[rev-vdW-DF2] AgPdTe4 (P-3m1): magnetic moment per atom = 0.0 μB/atom
[r2SCAN meta-GGA] GeSi2O6 (Pnma): magnetic moment per atom = 0.0 μB/atom
[r2SCAN+rVV10] CaBi2Se4 (R-3m): magnetic moment per atom = 0.0 μB/atom
[HSE06 hybrid DFT] LuAsO4 (I41/amd): magnetic moment per atom = 0.0 μB/atom
[r2SCAN meta-GGA] SrNi2AlSi (P4/nmm): magnetic moment per atom = 0.0 μB/atom
[r2SCAN meta-GGA] MnRhPdIn (P2_1/m): magnetic moment per atom = 0.0 μB/atom
[r2SCAN meta-GGA] Na2Ta5N8 (P2/c): magnetic moment per atom = 0.0 μB/atom
[r2SCAN meta-GGA] MnPdAu (P1): magnetic moment per atom = 0.0 μB/atom
[r2SCAN meta-GGA] NaCa3SiS3 (I-43m): magnetic moment per atom = 0.0 μB/atom
[r2SCAN+rVV10] InAsSe3 (Cmc2_1): magnetic moment per atom = 0.0 μB/atom
[GGA-PBEsol] LiTiV2N4 (Cmmm): magnetic moment per atom = 0.0 μB/atom
[r2SCAN meta-GGA] Ca3Ta2O8 (I4_1/a): magnetic moment per atom = 0.0 μB/atom